transition state in the aqueous oxidation of the Ge-Ge bond of GeH2(GeH3)-GeH3 (a cluster model of germanium) by H2O2 with NH3, 3 further explicit waters, etchant at 1 mol/L, its parts already together, one-step oxidation; at this point: 2 Ge-O bonds form, Ge-Ge breaks and O-O breaks by ωB97M-V/SMD//B3LYP-D4 (remark: probably too high, as this functional overestimates saddles with a long O-O bond) → Ge-Ge Wiberg bond order (bond to the leaving group) 0.70, intrinsic atomic orbital charge on the central Ge 0.20 e, intrinsic atomic orbital charge on the leaving Ge 0.42 e, Ge-O Wiberg bond order (forming bond) 0.26
third transition state in the aqueous cleavage of the Ge-Ge bond of GeHF2-GeH3 (a cluster model of germanium) by HF2⁻, 3 further explicit waters, etchant at 1 mol/L, associative path; at this point: Ge-Ge breaks by ωB97M-V/SMD//B3LYP-D4 → Ge-Ge Wiberg bond order (bond to the leaving group) 0.20, intrinsic atomic orbital charge on the central Ge 1.56 e, intrinsic atomic orbital charge on the leaving Ge -0.32 e